* CrVF6 [R-3, #148]: r2SCAN+U hull distance 0.0 meV per atom, theoretical density 3.75 g/cm3
* GaAl3N4 [Pmn21]: DFT-HSE06 electronic dielectric constant 4.37, n 2.09, birefringence Δn 0.039, sub-bandgap reflectance 0.125, electronic polarizability volume 10.8 Å³ per formula unit
* WMo2Se2S4 [P3m1, #156]: r2SCAN+rVV10 shortest Mo–S distance 2.41 Å, shortest W–S distance 2.42 Å, shortest Mo–Se distance 2.51 Å
* TaW3 [Cmcm, #63]: DFT-r2SCAN average on-site force constant of Ta 312 N/m, average on-site force constant of W 297 N/m